HSE run on Nb2HfSi2, (100)-cut slab, ~10 Å thick, indexed on the ordered crystal's axes, outermost Nb replaced by Ta finished: work function Φ = 4.33 eV
GGA-PBEsol run on orthorhombic Ni2TiHf2 in Immm, (001)-oriented surface, 4.2 Å thin film finished: surface formation energy = 2.46 J/m2
MS0 run on tetragonal TaN in I41md, (110)-oriented surface, 9.2 Å thin film (remark: doubtful: it includes the strain energy of another functional's geometry) finished: surface formation energy = 3.05 J/m2
SG4 run on triclinic SnNi2Y4Ge4 in P-1, Ga_{Ge} defect (8-fold site), substituted fraction x = 1/12 (remark: doubtful: it includes the strain energy of another functional's geometry) finished: ΔE_sub = 0.28 eV